We ran ωB97X-D3(BJ) on gaseous AsH(OH)⁺ (singlet, cation of: hydrido(hydroxo)arsenic) and found that its Hirshfeld charge of the arsenic atom is 0.83 e, its Hirshfeld charge of the monatomic H ligand on the As center is 0.06 e and its q_Hirshfeld(OH) is 0.11 e.

We ran ωB97X-D3(BJ) on gaseous AsOF3⁻ (doublet, anion of: trifluorooxoarsenic) and found that its Hirshfeld charge of the arsenic atom is 0.39 e, its Hirshfeld charge of the oxygen atom is -0.50 e, its min. signed Hirshfeld charge on one F atom is -0.32 e, its highest Hirshfeld charge on any F atom is -0.26 e, its spin population (Hirshfeld) of the arsenic atom is 0.47 and its spin population (Hirshfeld) of the oxygen atom is 0.16.

We ran ωB97X-D3(BJ) on gaseous AsH2(CF3)⁺ (doublet, cation of: (trifluoromethyl)arsine) and found that its Hirshfeld charge of the arsenic atom is 0.59 e, its Hirshfeld partial charge on each hydrogen atom is 0.11 e, its net Hirshfeld charge on the CF3 ligand is 0.20 e, its spin population (Hirshfeld) of the arsenic atom is 0.81, its Hirshfeld spin population on each H atom is 0.04 and its sum of Hirshfeld atomic spin populations over the trifluoromethyl ligand is 0.11.

When gaseous AsH2Me⁺ (doublet, cation of: methylarsine) is calculated with ωB97X-D3(BJ), the Hirshfeld charge of the arsenic atom is 0.59 e, the charge from Hirshfeld population analysis on each terminal H bound to the central As is 0.09 e, the Hirshfeld charge on the CH₃ ligand is 0.22 e, the spin population (Hirshfeld) of the arsenic atom is 0.81, the Hirshfeld atomic spin population of each lone hydrogen atom on the central arsenic is 0.04 and the Hirshfeld spin population of the methyl group is 0.11.

We ran ωB97X-D3(BJ) on gaseous AsO(OH)2⁻ (singlet, anion of: dihydroxooxoarsenic) and found that its Hirshfeld charge of the arsenic atom is 0.18 e, its Hirshfeld charge of the monatomic O ligand on the As center is -0.60 e and its Hirshfeld charge per hydroxo ligand is -0.29 e.

When gaseous As(SH)2⁻ (singlet, anion of: bis(sulfanyl)arsenic) is calculated with ωB97X-D3(BJ), the Hirshfeld charge of the arsenic atom is -0.38 e and the net Hirshfeld charge of each SH group is -0.31 e.

When gaseous AsCl2(NHMe)⁺ (doublet, cation of: dichloro(methylamino)arsine) is calculated with ωB97X-D3(BJ) (remark: the ion is at best metastable), the Hirshfeld charge of the arsenic atom is 0.51 e, the Hirshfeld partial charge on each chlorine atom is -0.01 e, the Hirshfeld charge on the methylamido ligand is 0.49 e, the spin population (Hirshfeld) of the arsenic atom is 0.06, the Hirshfeld spin population on each Cl atom is 0.03 and the Hirshfeld spin population on the methylamido ligand is 0.88.

We ran ωB97X-D3(BJ) on gaseous AsH(NMe2) (name: (dimethylamido)hydridoarsenic) and found that its Hirshfeld charge of the arsenic atom is 0.07 e, its Hirshfeld charge of the monatomic H ligand on the As center is -0.03 e, its Hirshfeld charge on the NMe2 ligand is -0.04 e, its spin population (Hirshfeld) of the arsenic atom is 0.72, its Hirshfeld spin population on the terminal H atom bonded to the central As is 0.02 and its Hirshfeld spin on the dimethylamide ligand is 0.25.

When gaseous AsH2(OtBu) (name: (tert-butoxy)arsine) is calculated with ωB97X-D3(BJ), the Hirshfeld charge of the arsenic atom is 0.21 e, the charge from Hirshfeld population analysis on each terminal H bound to the central As is -0.03 e and the Hirshfeld (stockholder) charge of the t-butoxy moiety is -0.15 e.

When gaseous AsCl3⁻ (doublet, anion of: arsenic trichloride) is calculated with ωB97X-D3(BJ), the Hirshfeld charge of the arsenic atom is 0.15 e, the min. signed Hirshfeld charge on one Cl atom is -0.47 e, the highest Hirshfeld charge on any Cl atom is -0.22 e, the spin population (Hirshfeld) of the arsenic atom is 0.80, the minimum Cl atomic spin population (Hirshfeld) is 0.06 and the maximum Hirshfeld spin population ρ_s(Cl) is 0.09.

We ran ωB97X-D3(BJ) on gaseous AsH2(SH)⁻ (doublet, anion of: (sulfanyl)arsine) and found that its Hirshfeld charge of the arsenic atom is -0.28 e, its charge from Hirshfeld population analysis on each terminal H bound to the central As is -0.07 e, its Hirshfeld partial charge of the hydrosulfido ligand is -0.59 e, its spin population (Hirshfeld) of the arsenic atom is 0.63, its Hirshfeld atomic spin population of each lone hydrogen atom on the central arsenic is 0.02 and its Hirshfeld spin population on the sulfanyl ligand is 0.33.

We ran ωB97X-D3(BJ) on gaseous AsFBr⁺ (singlet, cation of: bromofluoroarsenic) and found that its Hirshfeld charge of the arsenic atom is 0.82 e, its Hirshfeld charge of the fluorine atom is -0.08 e and its Hirshfeld charge of the bromine atom is 0.25 e.